Calculated properties

When B8 AlAs (ε_biax = +2% in the (0001) plane, all other strains zero) is calculated with AM05, the density of states N(E) averaged over approximately E_F ± 0.2 eV is 0.199 states/eV per atom, the average band velocity magnitude at E_F is 7.043 10⁵ m/s, the strain-induced change in total energy is 8.104 meV per atom and the mean biaxial stress (tension positive) is 3.620 GPa. We ran HSE06 on CaRh3Si2 (calcium rhodium silicide) (P6/mmm) and found that its density of states N(E) averaged over approximately E_F ± 0.2 eV is 0.239 states/eV per atom, its polycrystalline shear modulus in the Voigt-Reuss-Hill approximation is 93.89 GPa, its Hill-averaged Young's modulus is 237.2 GPa, its elastic modulus C11 is 266.8 GPa, its elastic modulus C12 is 75.70 GPa and its elastic modulus C13 is 128.1 GPa. We ran optB88-vdW on Rh3Pt4 intermetallic (Immm) (under 8 GPa pressure) and found that its density of states N(E) averaged over approximately E_F ± 0.2 eV is 1.743 states/eV per atom. When Ni2AuIn4 intermetallic (R-3m) is calculated with AM05, the density of states N(E) averaged over approximately E_F ± 0.2 eV is 0.466 states/eV per atom. We ran WC on Ag3Ni intermetallic (P4/mmm) and found that its density of states N(E) averaged over approximately E_F ± 0.2 eV is 0.597 states/eV per atom and its average band velocity magnitude at E_F is 5.055 10⁵ m/s. When TaRuNi4 intermetallic (F-43m) is calculated with HSE06, the density of states N(E) averaged over approximately E_F ± 0.2 eV is 0.692 states/eV per atom, the spin polarization near the Fermi level is -42.12 % and the largest single-site spin moment (m_max) is 1.231 Bohr magnetons. When TaTi2 intermetallic (Fd-3m) is calculated with MS-B86bl, the density of states N(E) averaged over approximately E_F ± 0.2 eV is 1.500 states/eV per atom, the spin polarization near the Fermi level is -4.93 % and the largest single-site spin moment (m_max) is 0.707 Bohr magnetons. We ran r2SCAN on CoNi7 intermetallic (Fm-3m) and found that its density of states N(E) averaged over approximately E_F ± 0.2 eV is 1.028 states/eV per atom, its spin polarization near the Fermi level is -77.19 % and its largest single-site spin moment (m_max) is 1.913 Bohr magnetons.